Calculated properties

PBE0-D3(BJ)/SMD//B3LYP-D4 gives the aqueous cleavage of the Si-N bond of SiF3-N(SiH3)2 (a cluster model of silicon nitride) by water (helped by F⁻) (3 further explicit waters, etchant at 1 mol/L, an alternative to the lowest path found, associative path) (remark: this method missed its lab check; ωB97M-V's Si-N barriers are far below those from measured etch rates) a Gibbs energy barrier at 25 °C (largest rise from the reactants or any minimum reached first) of 66.3 kJ/mol.
DLPNO-CCSD(T)/CBS//B3LYP-D4 plus ωB97M-V/SMD solvation predicts that the reaction of HF₂⁻(aq) with the low-k SiOCH model cluster Si(OSiH₃)₃-CH₃ that cleaves the Si–C bond (with 3 extra explicit water molecules and 1 M etchant, via an associative route) (remark: this method missed its lab check) has a Gibbs energy barrier at 25 °C (largest rise from the reactants or any minimum reached first) of 168.8 kJ/mol and a log10 of the Eyring rate per bond in s⁻¹ (25 °C, 1 mol/L of etchant) of -16.8.
ωB97M-V/SMD//B3LYP-D4 gives the aqueous Si(OH)₃-NHCH₃ + F⁻ reaction (Si–N cleavage, SiCN cluster model) (with 3 extra explicit water molecules and 1 M etchant, via an associative route) (remark: this method missed its lab check; ωB97M-V's Si-N barriers are far below those from measured etch rates) a Gibbs energy barrier at 25 °C (largest rise from the reactants or any minimum reached first) of 41.2 kJ/mol, a log10 of the Eyring rate per bond in s⁻¹ (25 °C, 1 mol/L of etchant) of 5.6 and a log10 of the second-order Eyring rate constant per bond in L mol⁻¹ s⁻¹ (25 °C, dilute limit) of 5.6.
PBE0-D3(BJ)/SMD//B3LYP-D4 gives the aqueous cleavage of the Ge-O bond of Ge(OH)F2-OGe(OH)3 (a cluster model of GeO2) by HF2⁻ (3 further explicit waters, etchant at 1 mol/L, associative path) (remark: this method missed its lab check) a Gibbs energy barrier at 25 °C (largest rise from the reactants or any minimum reached first, even off the path) of 34.2 kJ/mol and a log10 of the Eyring rate per bond in s⁻¹ (25 °C, 1 mol/L of etchant) of 6.8.
ωB97M-V/C-PCM//B3LYP-D4 predicts that the aqueous cleavage of the Si-H bond of Si(SiH3)(SnH3)(OH)-H (a cluster model of SiGeSn) by water (3 further explicit waters, in pure water, direct path with no adduct) (remark: this method missed its lab check) has a Gibbs energy barrier at 25 °C (largest rise from the reactants or any minimum reached first) of 117.7 kJ/mol and a log10 of the Eyring rate per bond in s⁻¹ (25 °C, in pure water) of -7.8.
ωB97M-V/SMD//B3LYP-D4 gives the aqueous cleavage of the Si-O bond of Si(OSiH3)2(OH)-OSiH3 (a cluster model of SiO2) by HCl (3 further explicit waters, etchant at 1 mol/L, its parts already together, direct path with no adduct) (remark: this method missed its lab check) a Gibbs energy barrier at 25 °C (largest rise from the reactants or any minimum reached first) of 87.1 kJ/mol and a log10 of the Eyring rate per bond in s⁻¹ (25 °C, 1 mol/L of preassociated etchant) of -2.5.
ωB97M-V/SMD//B3LYP-D4 predicts that the aqueous cleavage of the Ti-O bond of Ti(OH)3-OTi(OH)3 (a cluster model of TiO2) by two HF (3 further explicit waters, etchant at 1 mol/L, its parts already together, an alternative to the lowest path found, a path on which the metal first binds the new group) (remark: this method missed its lab check; the metal has fewer neighbors than in many solids, so may react far more easily than its film; the metal may hold too few waters; ωB97M-V's barriers on metals are below measured ones; forms with a further bridge, which can be much lower, were left out) has a Gibbs energy barrier at 25 °C (largest rise from the reactants or any minimum reached first) of 37.0 kJ/mol.
ωB97M-V/SMD//B3LYP-D4 predicts that the aqueous cleavage of the Si-Si bond of Si(SiH3)3-SiH3 (a cluster model of silicon) by F⁻ (3 further explicit waters, etchant at 1 mol/L, direct path with no adduct) (remark: this method missed its lab check) has a Gibbs energy barrier at 25 °C (largest rise from the reactants or any minimum reached first) of 128.7 kJ/mol, a log10 of the Eyring rate per bond in s⁻¹ (25 °C, 1 mol/L of etchant) of -9.7 and a log10 of the second-order Eyring rate constant per bond in L mol⁻¹ s⁻¹ (25 °C, dilute limit) of -9.7.
ωB97M-V/C-PCM//B3LYP-D4 predicts that hydrolysis of the Ge–Si bond in the SiGe cluster model Ge(OH)₂F-SiH₃ by H2O in aqueous solution (neat H₂O, associative path, 3 added explicit H₂O) (remark: this method missed its lab check; ωB97M-V's barriers for Ge and SiGe are far above those from measured etch rates) has a Gibbs energy barrier at 25 °C (largest rise from the reactants or any minimum reached first) of 200.5 kJ/mol and a log10 of the Eyring rate per bond in s⁻¹ (25 °C, in pure water) of -22.3.
r²SCAN-D4/SMD//B3LYP-D4 gives the aqueous cleavage of the Si-O bond of Si(NH2)3-OSiH3 (a cluster model of silicon oxynitride) by water (3 further explicit waters, in pure water, associative path) (remark: this method missed its lab check; probably overstates the barrier, as another protonated group would leave first) a Gibbs energy barrier at 25 °C (largest rise from the reactants or any minimum reached first, even off the path) of 73.3 kJ/mol and a log10 of the Eyring rate per bond in s⁻¹ (25 °C, in pure water) of -0.1.
ωB97M-V/SMD//B3LYP-D4 predicts that the wet-etch step in which the Ge-O bond of the SiGe oxide model Ge(OH)₃-OSi(OH)₃ is acid-hydrolyzed with aqueous H₃O⁺ (with 3 extra explicit water molecules and 1 M etchant, via an associative route) (remark: this method missed its lab check; probably too high, as the hydronium must stay beside the bond) has a Gibbs energy barrier at 25 °C (largest rise from the reactants or any minimum reached first) of 63.6 kJ/mol, a log10 of the Eyring rate per bond in s⁻¹ (25 °C, 1 mol/L of etchant) of 1.7 and a log10 of the second-order Eyring rate constant per bond in L mol⁻¹ s⁻¹ (25 °C, dilute limit) of 1.7.
PBE0-D3(BJ)/SMD//B3LYP-D4 gives the aqueous cleavage of the Si-N bond of SiH(OH)2-NHSiH3 (a cluster model of silicon nitride) by H3PO4 (3 further explicit waters, etchant at 1 mol/L, associative path) (remark: this method missed its lab check; ωB97M-V's Si-N barriers are far below those from measured etch rates) a Gibbs energy barrier at 25 °C (largest rise from the reactants or any minimum reached first) of 38.0 kJ/mol and a log10 of the Eyring rate per bond in s⁻¹ (25 °C, 1 mol/L of etchant) of 6.1.
ωB97M-V/SMD//B3LYP-D4 gives the aqueous oxidation of the Si-Si bond of SiH-Si at a corner of a ten-atom cage cut from silicon and capped with H, as on a (111) face (a cluster model of silicon) by HO2⁻ (reactants plus 3 explicit H2O, etchant conc. 1 M, multistep oxidative route) (remark: this method missed its lab check) a Gibbs energy barrier at 25 °C (largest rise from the reactants or any minimum reached first) of 45.3 kJ/mol, a log10 of the Eyring rate per bond in s⁻¹ (25 °C, 1 mol/L of etchant) of 4.9 and a log10 of the second-order Eyring rate constant per bond in L mol⁻¹ s⁻¹ (25 °C, dilute limit) of 4.9.
ωB97M-V/SMD//B3LYP-D4 predicts that the reaction of OH⁻(aq) with the low-k SiOCH model cluster Si(CH₃)₃-CH₃ that cleaves the Si–C bond (microsolvated by 3 additional H2O, c(etchant) = 1 mol/L, direct path without an adduct) (remark: this method missed its lab check; B3LYP-D4 and ωB97M-V disagree, so the saddle may be misplaced) has a Gibbs energy barrier at 25 °C (largest rise from the reactants or any minimum reached first) of 171.1 kJ/mol, a log10 of the Eyring rate per bond in s⁻¹ (25 °C, 1 mol/L of etchant) of -17.2 and a log10 of the second-order Eyring rate constant per bond in L mol⁻¹ s⁻¹ (25 °C, dilute limit) of -17.2.
DLPNO-CCSD(T)/CBS//B3LYP-D4 plus ωB97M-V/SMD solvation gives the aqueous cleavage of the Si-Si bond of Si(BH3⁻)(SiH3)(OH)-SiH3 (a cluster model of silicon with boron) by HF (3 additional explicit water molecules, 1 M etchant, associative pathway, not the lowest path found) (remark: this method missed its lab check) a Gibbs energy barrier at 25 °C (largest rise from the reactants or any minimum reached first) of 118.6 kJ/mol.
r²SCAN-D4/SMD//B3LYP-D4 predicts that aqueous-phase splitting by the HF₂⁻ ion of the Al–N linkage in the [Al(OH)₃–NH₂]⁻ cluster representing AlN at high pH (pathway with the entering group first bound to the metal, at 1 M etchant with 3 more explicit waters) (remark: this method missed its lab check; continuum solvation is poor at so high a charge; the metal has fewer neighbors than in many solids, so may react far more easily than its film; the metal may hold too few waters; ωB97M-V's barriers on metals are below measured ones) has a Gibbs energy barrier at 25 °C (largest rise from the reactants or any minimum reached first) of 13.5 kJ/mol and a log10 of the Eyring rate per bond in s⁻¹ (25 °C, 1 mol/L of etchant) of 10.4.
ωB97M-V/SMD//B3LYP-D4 gives the reaction in water of the HF₂⁻ anion with the silicon nitride model compound Si(OH)₃-NHSi(OH)₃ to break the Si–N bond (with 3 extra explicit water molecules and 1 M etchant, via an associative route) (remark: this method missed its lab check; ωB97M-V's Si-N barriers are far below those from measured etch rates) a Gibbs energy barrier at 25 °C (largest rise from the reactants or any minimum reached first) of 44.6 kJ/mol, a log10 of the Eyring rate per bond in s⁻¹ (25 °C, 1 mol/L of etchant) of 5.0 and a log10 of the second-order Eyring rate constant per bond in L mol⁻¹ s⁻¹ (25 °C, dilute limit) of 5.0.
PBE0-D3(BJ)/SMD//B3LYP-D4 predicts that V–O bond cleavage in VO(OH)₂-OVO(OH)₂ (a cluster model of V₂O₅) by OH⁻ in aqueous solution (hydrolytic pathway, 1 M etchant, 3 added explicit waters) (remark: this method missed its lab check; the metal has fewer neighbors than in many solids, so may react far more easily than its film; the metal may hold too few waters; ωB97M-V's barriers on metals are below measured ones; forms with a further bridge, which can be much lower, were left out) has a Gibbs energy barrier at 25 °C (largest rise from the reactants or any minimum reached first) of 49.4 kJ/mol and a log10 of the Eyring rate per bond in s⁻¹ (25 °C, 1 mol/L of etchant) of 4.1.
ωB97M-V/C-PCM//B3LYP-D4 gives the aqueous cleavage of the Hf-O bond of Hf(OH)3-OZr(OH)3 (a cluster model of doped or mixed HfO2) by HF with H3O⁺ (3 additional explicit water molecules, 1 M pre-associated etchant, alternative to the lowest pathway found, incoming group binds to the metal first) (remark: this method missed its lab check; the metal has fewer neighbors than in many solids, so may react far more easily than its film; the metal may hold too few waters; ωB97M-V's barriers on metals are below measured ones; forms with a further bridge, which can be much lower, were left out) a Gibbs energy barrier at 25 °C (largest rise from the reactants or any minimum reached first) of 105.7 kJ/mol.
ωB97M-V/C-PCM//B3LYP-D4 predicts that the Ti(OH)₃-NHTi(OH)₃ + HCl reaction in water (Ti–N cleavage, cluster model of an oxidized Ti nitride surface) (pathway with the new ligand coordinating to the metal first, 3 additional explicit waters, preformed etchant complex at 1 mol/L) (remark: this method missed its lab check; the metal has fewer neighbors than in many solids, so may react far more easily than its film; the metal may hold too few waters; ωB97M-V's barriers on metals are below measured ones; forms with a further bridge, which can be much lower, were left out) has a Gibbs energy barrier at 25 °C (largest rise from the reactants or any minimum reached first) of 0.0 kJ/mol and a log10 of the Eyring rate per bond in s⁻¹ (25 °C, 1 mol/L of preassociated etchant) of 12.8.
LC-ωPBE-D3(BJ)/SMD//B3LYP-D4 predicts that the aqueous cleavage of the Si-H bond of Si(SiH3)(PH2)(OH)-H (a cluster model of silicon with phosphorus) by F⁻ (3 further explicit waters, etchant at 1 mol/L, an alternative to the lowest path found, associative path) (remark: this method missed its lab check) has a Gibbs energy barrier at 25 °C (largest rise from the reactants or any minimum reached first) of 95.0 kJ/mol.
DLPNO-CCSD(T)/CBS//B3LYP-D4 plus ωB97M-V/SMD solvation predicts that the aqueous-phase reaction of H2O with SiF₃-SiH₃ (Si cluster model) that breaks the Si-Si bond (neat H₂O, associative path, 3 added explicit H₂O) (remark: this method missed its lab check) has a Gibbs energy barrier at 25 °C (largest rise from the reactants or any minimum reached first) of 115.0 kJ/mol and a log10 of the Eyring rate per bond in s⁻¹ (25 °C, in pure water) of -7.4.
ωB97M-V/C-PCM//B3LYP-D4 predicts that H₃O⁺-assisted cleavage of the Si–O bond by HF in water for the Si(OH)F₂-OSiH₃ cluster model of SiO₂ (explicit solvation by 3 extra waters, 1 molar etchant in preassociated form, associative channel) (remark: this method missed its lab check) has a Gibbs energy barrier at 25 °C (largest rise from the reactants or any minimum reached first) of 58.2 kJ/mol and a log10 of the Eyring rate per bond in s⁻¹ (25 °C, 1 mol/L of preassociated etchant) of 2.6.
r²SCAN-D4/SMD//B3LYP-D4 predicts that the aqueous cleavage of the Si-N bond of Si(NH2)2(OH)-NHSiH3 (a cluster model of silicon nitride) by H2PO4⁻ (3 further explicit waters, etchant at 1 mol/L, associative path) (remark: this method missed its lab check; ωB97M-V's Si-N barriers are far below those from measured etch rates) has a Gibbs energy barrier at 25 °C (largest rise from the reactants or any minimum reached first) of 33.3 kJ/mol and a log10 of the Eyring rate per bond in s⁻¹ (25 °C, 1 mol/L of etchant) of 7.0.
ωB97M-V/C-PCM//B3LYP-D4 gives the SiON wet-etch step in which F⁻ cleaves the Si-N bond of the model cluster Si(NHSiH₃)(OSiH₃)(OH)-NHSiH₃ in water (with 3 extra explicit water molecules and 1 M etchant, via an associative route) (remark: this method missed its lab check; ωB97M-V's Si-N barriers are far below those from measured etch rates) a Gibbs energy barrier at 25 °C (largest rise from the reactants or any minimum reached first) of 63.1 kJ/mol and a log10 of the Eyring rate per bond in s⁻¹ (25 °C, 1 mol/L of etchant) of 1.7.
PBE0-D3(BJ)/SMD//B3LYP-D4 predicts that aqueous-phase H₃O⁺-mediated hydrolysis of the P–O linkage in phosphosilicate glass modeled as the PO(OH)₂-OSi(OH)₃ cluster (with 3 extra explicit water molecules and 1 M etchant, via an associative route) (remark: this method missed its lab check; probably too high, as the hydronium must stay beside the bond) has a Gibbs energy barrier at 25 °C (largest rise from the reactants or any minimum reached first) of 117.8 kJ/mol and a log10 of the Eyring rate per bond in s⁻¹ (25 °C, 1 mol/L of etchant) of -7.8.
PBE0-D3(BJ)/SMD//B3LYP-D4 predicts that the aqueous cleavage of the Si-O bond of Si(OH)2(O⁻)-OSiH3 (a cluster model of SiO2 in an alkali) by water (neat H₂O, associative path, 3 added explicit H₂O) (remark: this method missed its lab check) has a Gibbs energy barrier at 25 °C (largest rise from the reactants or any minimum reached first) of 59.9 kJ/mol and a log10 of the Eyring rate per bond in s⁻¹ (25 °C, in pure water) of 2.3.
ωB97M-V/C-PCM//B3LYP-D4 gives H₃O⁺-promoted hydrolysis of the Si–Cl bond of SiCl(OH)₂-Cl in aqueous acid (with 3 extra explicit water molecules and 1 M etchant, via an associative route) (remark: this method missed its lab check; probably too high, as the hydronium must stay beside the bond) a Gibbs energy barrier at 25 °C (largest rise from the reactants or any minimum reached first) of 72.2 kJ/mol and a log10 of the Eyring rate per bond in s⁻¹ (25 °C, 1 mol/L of etchant) of 0.1.
ωB97M-V/SMD//B3LYP-D4 predicts that the F⁻-assisted aqueous reaction Si(NH₂)₂F-NHSiH₃ + H2O (Si–N cleavage, silicon nitride cluster model) (3 additional explicit water molecules, 1 M etchant, associative pathway, not the lowest path found) (remark: this method missed its lab check; ωB97M-V's Si-N barriers are far below those from measured etch rates) has a Gibbs energy barrier at 25 °C (largest rise from the reactants or any minimum reached first) of 75.9 kJ/mol.
ωB97M-V/SMD//B3LYP-D4 gives the aqueous cleavage of the Si-N bond of Si(NHSiH3)3-NH2 (a cluster model of silicon nitride) by NH2O⁻ (3 further explicit waters, etchant at 1 mol/L, associative path) (remark: this method missed its lab check; a lower path may exist; ωB97M-V's Si-N barriers are far below those from measured etch rates) a Gibbs energy barrier at 25 °C (largest rise from the reactants or any minimum reached first) of 65.0 kJ/mol, a log10 of the Eyring rate per bond in s⁻¹ (25 °C, 1 mol/L of etchant) of 1.4 and a log10 of the second-order Eyring rate constant per bond in L mol⁻¹ s⁻¹ (25 °C, dilute limit) of 1.4.
ωB97M-V/SMD//B3LYP-D4 predicts that neutral aqueous hydrolysis of the Si-O bond in the HSQ model cluster SiH₂(OSiH₃)-OSiH₃ (neat H₂O, associative path, 3 added explicit H₂O) (remark: this method missed its lab check) has a Gibbs energy barrier at 25 °C (largest rise from the reactants or any minimum reached first) of 76.1 kJ/mol and a log10 of the Eyring rate per bond in s⁻¹ (25 °C, in pure water) of -0.5.
LC-ωPBE-D3(BJ)/SMD//B3LYP-D4 predicts that the Hf(OH)₃-NHHf(OH)₃ + H₃PO₄ reaction in water (Hf–N cleavage, cluster model of an oxidized Hf nitride surface) (3 additional explicit water molecules, 1 M etchant, alternative to the lowest pathway found, incoming group binds to the metal first) (remark: this method missed its lab check; rough, as a constrained structure stands in for a saddle; the metal has fewer neighbors than in many solids, so may react far more easily than its film; the metal may hold too few waters; ωB97M-V's barriers on metals are below measured ones; forms with a further bridge, which can be much lower, were left out) has a Gibbs energy barrier at 25 °C (largest rise from the reactants or any minimum reached first) of 70.6 kJ/mol.